{"formula": "ordered Sn1.5Ge0.5C", "sg": "P63mc", "case": "under biaxial strain of -2.25% in the (0001) plane, other dimensions fixed", "xc": "revTPSS", "density of states within about 0.4 eV of the Fermi level [states/eV per atom]": 0.259, "energy relative to the unstrained cell [meV/atom]": 12.85, "mean in-plane stress, positive in tension [GPa]": -4.472}
{"formula": "Au2CuSn3", "sg": "P-3m1", "case": "+1.5% uniaxial strain along [0001], other dimensions held", "xc": "PBEsol", "density of states within about 0.4 eV of the Fermi level [states/eV per atom]": 0.350, "energy relative to the unstrained cell [meV/atom]": 2.440, "uniaxial stress, positive in tension [GPa]": 2.492}
{"formula": "alpha-Ti3C2Si", "case": "under biaxial strain of -1.6% in the (0001) plane", "xc": "PBE", "density of states within about 0.4 eV of the Fermi level [states/eV per atom]": 0.316, "energy relative to the unstrained cell [meV/atom]": 9.024, "mean in-plane stress, positive in tension [GPa]": -6.742}
{"formula": "TiFeO4", "sg": "C222", "case": "ε_[110] = +1.5%, uniaxial", "xc": "PBEsol", "density of states within about 0.4 eV of the Fermi level [states/eV per atom]": 0.413, "largest spin moment on one atom [μB]": 2.134, "energy relative to the unstrained cell [meV/atom]": 0.938, "uniaxial stress, positive in tension [GPa]": 2.213}
{"formula": "lanthanum disilicide (LaSi2)", "sg": "P4132", "xc": "LDA (VWN)", "density of states within about 0.4 eV of the Fermi level [states/eV per atom]": 0.728}
{"formula": "WVO4", "sg": "Pmn21", "case": "-1.5% biaxial strain in the (010) plane", "xc": "PBE", "density of states within about 0.4 eV of the Fermi level [states/eV per atom]": 0.436, "spin polarisation near the Fermi level [%]": 35.56, "largest spin moment on one atom [μB]": 1.487, "energy relative to the unstrained cell [meV/atom]": 4.895, "mean in-plane stress, positive in tension [GPa]": -4.426}
{"formula": "scandium dodecaboride (ScB12)", "sg": "Fm-3m", "case": "under biaxial strain of -2.25% in the (110) plane", "xc": "PBE", "density of states within about 0.4 eV of the Fermi level [states/eV per atom]": 0.077}
{"formula": "Sr3Ti2NbO9", "sg": "P4/mmm", "xc": "r2SCAN", "density of states within about 0.4 eV of the Fermi level [states/eV per atom]": 0.182}